Simulation summary

HSE06 on r2SCAN geometries gives an O atom (bonded to 2 In and 2 Zn; 2.79 Å from the defect) at interstitial H (charge -1; as H on metal; nearest metals Ga at 1.6 Å, Zn at 2.4 Å, Zn at 2.4 Å, Zn at 2.8 Å and In at 3.0 Å) in amorphous InGaZnO4 of low density (5.24 g/cm³) (remark: such values missed their lab check; a learned potential made the glass; usually not the lowest form at this charge) a quadrupole coupling C_Q of ¹⁷O of -1.91 MHz.
r2SCAN+rVV10 predicts that Ca and Ge co-doped wurtzite GaN (8.33% and 8.33% of cation sites, respectively) (stress-free, Ga$_{40}$Ca$_4$Ge$_4$N$_{48}$ SQS supercell, one configuration, monodomain) has a clamped-ion piezoelectric constant e33 of -0.82 C/m², an internal-strain part of the piezoelectric constant e33 of 1.63 C/m² and a clamped-ion elastic constant C33 of 424 GPa.
optB86b-vdW gives a 5-layer stack of BN in Ab Ba Cb Bc Cb stacking (stacking order: bottom → top, anions: uppercase) (remark: not checked against measurements) a valence band maximum relative to the vacuum above of -6.004 eV and a conduction band minimum relative to the vacuum above of -1.839 eV.
DFT-HSE06 predicts that interstitial tin (Sn$_{\mathrm{i}}$) diffusion in copper(I) oxide in Pn$\bar{3}$m (path: the lowest for long-range travel, charge +2) (remark: a rival form or path lies close; not checked against measurements) has a lowest principal value of the saddle's elastic dipole less the ground state's orientation average (positive if it expands the crystal) of -9.2 eV, a middle principal value of the saddle's elastic dipole less the ground state's orientation average (positive if it expands the crystal) of -8.9 eV and a highest principal value of the saddle's elastic dipole less the ground state's orientation average (positive if it expands the crystal) of -3.4 eV.
harmonic transition-state theory on RPBE//rev-vdW-DF2 gives the surface reaction CCHC(C)O_ads → CCC(C)O_ads + H_ads on single-crystal Mo(321) a log10 of the forward rate constant in s⁻¹ (200 °C) of 4.3, a log10 of the forward rate constant in s⁻¹ (300 °C) of 5.9, a log10 of the forward rate constant in s⁻¹ (400 °C) of 7.0 and a log10 of the backward rate constant in s⁻¹ (300 °C, per site at unit coverages) of 4.8.
HSE06-D3(BJ)//r2SCAN+rVV10 predicts that tricarbonyl(trimethylenemethane)ruthenium adsorbed on a full inhibitor layer of butyl(dimethylamino)dimethylsilane (bound by SiMe2(nBu)(NMe2) + H* → SiC6H15* + C2H7N; 0.7 per nm²) on methyl-terminated amorphous SiO$_2$ with residual OH (2.8 Si-CH$_3$ and 1.4 OH per nm²), a model of SiOCH (1.45 nm² supercell) (remark: not checked against measurements; one patch of a glass that a learned potential made; the slab may have a lower form) has a molecular adsorption energy (negative if bound) of -0.67 eV.
DFT (LDA) gives polar o-HfO$_2$ co-doped with cation-site La (3.12%) and anion-site F (1.56%) (σ = 0, Hf$_{31}$LaO$_{63}$F SQS (one configuration), monodomain, direction 1 = longest axis, direction 3 = +P defined from the fluorite structure) (remark: not checked against measurements) a piezoelectric constant e33 of -1.51 C/m², a piezoelectric constant e31 of -1.26 C/m², a piezoelectric constant e32 of -1.31 C/m², a piezoelectric constant e15 of -0.14 C/m² and a piezoelectric constant e24 of 0.70 C/m².
r2SCAN+rVV10 gives a C DB (C3≡C•, central C on a top-layer Si site) near the SiO$_2$/4H-SiC interface (polar faces, model 4) (0.9 Å into the 4H-SiC from interface 1, the Si face, (0001), of 4H-SiC against SiO2, total charge 0, reaction: among the atoms of C• + NH3, a step that breaks Si-N and forms C-N) (remark: one path at one site in one model; a more direct path may be much lower; not checked against measurements) an energy of the transition state relative to the neutral dangling bond alone and NH3 in the gas of 0.58 eV.
r2SCAN+rVV10 predicts that monoclinic (P21/c) Hf0.5Zr0.5O2 with Ce on 6.25% of the cation sites (stress-free, one quasi-random Hf15Zr15Ce2O64 cell) has a mean Bader charge of Ce of 2.41 e, a mean Bader charge of Hf of 2.72 e, a mean Bader charge of Zr of 2.68 e and a mean Bader charge of O of -1.34 e.
r2SCAN with a full core hole gives the O atom (of those within 4 Å) whose 1s level changes most at an O vacancy (charge 0) in In$_2$O$_3$ in the amorphous state (remark: such values missed their lab check; a learned potential made the glass; most sites may ionize in a larger cell; some sites aren't minima in HSE06; some sites include a lasting rearrangement of the glass) a shift of the onset of the O K-edge absorption (relative to the same atom without the defect, mean over 12 sites) of -0.27 eV, a shift of the onset of the O K-edge absorption (relative to the same atom without the defect, lowest of 12 sites) of -0.80 eV, a shift of the onset of the O K-edge absorption (relative to the same atom without the defect, highest of 12 sites) of 0.23 eV, a scatter (1σ) of the shift of the onset of the O K-edge absorption (over 12 sites) of 0.29 eV, a shift of the onset of the O K-edge absorption (relative to the same atom without the defect, mean over the 5 sites where it's bonded to 3 In) of -0.32 eV and a shift of the onset of the O K-edge absorption (relative to the same atom without the defect, mean over the 7 sites where it's bonded to 4 In) of -0.23 eV.
DFT-PBEsol gives the layered Ruddlesden-Popper perovskite Ba$_3$Ti$_2$O$_7$ ((001) film at +2% biaxial strain, space group Fmm2, the ideal Ruddlesden-Popper cell's axes a ≤ b, single domain at 0 K and fixed strain) (remark: the same calculation in r2SCAN+rVV10 missed its lab check; the cell is polar, so this may be a frozen ferroelectric's response) a permittivity between fields of ±1 MV/cm (normal to the film) of 24.3, a polarization induced by 1 MV/cm (normal to the film) of 2.06 μC/cm² and an energy density stored at 1 MV/cm (normal to the film) of 1.03 J/cm³.
DFT-r2SCAN gives a Ga atom (bonded to 4 O; 3.71 Å from the defect) at an O vacancy (charge 0; the missing O was bonded to 1 In, 1 Ga and 2 Zn; nearest metals Ga at 1.7 Å, Zn at 1.9 Å, Zn at 2.0 Å, In at 2.9 Å and Ga at 3.2 Å) in non-crystalline In–Ga–Zn oxide with [In]:[Ga]:[Zn] = 4:2:3 (remark: not checked against measurements; a learned potential made the glass; with the core hole its sign may differ) an initial-state Ga 1s binding-energy shift (relative to its element's mean in the defect-free film) of -0.21 eV and an initial-state Ga 1s binding-energy shift (relative to the same atom without the defect) of 0.16 eV.
HSE06 on r2SCAN geometries gives an O atom (bonded to 4 Zn; 3.02 Å from the defect) at interstitial H (charge -1; as a hydroxyl; nearest metals Zn at 2.3 Å, Zn at 2.3 Å, Zn at 2.6 Å, Zn at 2.7 Å and Zn at 2.9 Å) in amorphous In-Zn-O with In:Zn = 1:5 (remark: such values missed their lab check; a learned potential made the glass; it may ionize in a larger cell; metals trap two of the electrons, and in HSE06 such forms are almost never as stable as charge +1) a quadrupole coupling C_Q of ¹⁷O of 1.54 MHz.
DFT-PBEsol predicts that the Ta vacancy at the 1/2⟨111⟩ 71° mixed dislocation in tantalum in Im$\bar{3}$m (dislocation with b = 1/2⟨111⟩ lying along ⟨111⟩ in the (110) slip plane, defect–image distance 8.5 Å along the line) (remark: the same calculation in r2SCAN missed its lab check) has a binding energy to the dislocation (positive if they attract) of 1.99 eV.
HSE06 on r2SCAN geometries gives an O atom (bonded to 4 In; 3.55 Å from the defect) at interstitial H (charge +1; as a hydroxyl; nearest metals In at 2.5 Å, In at 2.6 Å, In at 2.9 Å, In at 3.2 Å and Zn at 3.2 Å) in amorphous In-Zn-O with In:Zn = 1:1 (remark: such values missed their lab check; a learned potential made the glass; includes a lasting rearrangement of the glass; the sign means little, as η is near 1) a quadrupole coupling C_Q of ¹⁷O of 2.76 MHz.
DFT-r2SCAN gives substitutional magnesium on the carbon site (MgC) in 4H-silicon carbide in P6$_3$mc (Wyckoff 2a site, 4-fold coordinated by Si, mean neighbour distance 1.89 Å) a Bader charge of the Mg atom (defect charge +4) of 1.57 e, a Bader charge of the Mg atom (defect charge +3) of 1.60 e, a Bader charge of the Mg atom (defect charge +2) of 1.57 e and a Bader charge of the Mg atom (defect charge 0) of 1.62 e.